PBEsol (partly with r2SCAN force constants) + T-matrix gives Ag_C in C [Fd-3m] (neutral charge state, spin magnetic moment 3 μB) (remark: not checked against measurements; leaves out scattering by the defect's spin or reorientation; from a small supercell, whose images affect the defect strongly) a lowest-lying phonon scattering resonance frequency, phase-shift derived, sharp or broad of 5.4 THz.
r2SCAN+rVV10 predicts that anatase TiO₂(001) fluorinated with 4.7 terminal F nm⁻², plus 4.7 HF nm⁻² adsorbed (1.28 nm² surface cell) (remark: a rebuilt layer, which a real surface needn't reach; from a provisional projection) has a mean ICOHP per F–Ti bond, added F with 2 Ti neighbours of -3.49 eV and a mean F-Ti bond order (ICOBI) for added F bonded to 2 Ti of 0.40.
r2SCAN on r2SCAN+rVV10 geometries predicts that an N atom (in a molecule with no bond to the surface; bonded to C and Mo; one of 2 alike) of intact adsorbed Mo(NtBu)2(NMe2)2 on hydroxyl-covered (0001) face of alpha-Al₂O₃ bearing 15.3 bridged OH groups per square nanometre (adsorption density 0.73 nm⁻²) has a net Bader charge of the nitrogen atom in the ground state of -1.18 e, a Q_Bader of N (final state, incl. core-hole charge) of -1.10 e and an adsorbate's uptake of Bader electrons in response to core ionisation (overstates the charge transfer) of 0.06.
r2SCAN+rVV10 gives a free-standing HfO₂ slab (parent phase: polar orthorhombic Pca21, orientation: (010), cation layers: 6) (polar axis c, 2×1 cell, bare, doped with 1 Ti for Hf per 53 Å² cell, dopants in the second cation layer at the face with the higher vacuum level before doping) (remark: not checked against measurements) an ECN_av(Ti) of 5.7, a mean Ti bond distance of 1.954 angstrom, a ⟨q_Bader⟩ of Ti of 2.34 e and a bond-vector change averaged over bonds far from the dopants of 0.01 angstrom.